DFT results

| Formula | Case | Theory | Remark | C_Q(¹¹⁵In) [MHz] | EFG asymmetry parameter η |
|---|---|---|---|---|---|
| amorphous InGaZnO4 of low density (5.53 g/cm³) | In atom (with a share of the trapped electrons; neighbours O at 2.13, 2.15, 2.19 and 2.35 Å; nearest metal In at 3.10 Å; 1.92 Å from the defect) at an O vacancy (charge 0; the missing O was bonded to 2 In and 2 Zn; nearest metals In at 1.6 Å, In at 1.9 Å, Zn at 2.4 Å, Zn at 3.1 Å and Ga at 3.6 Å) | DFT (r2SCAN) | such values missed their lab check, which had only other elements; a learned potential made the glass | -91 | 0.62 |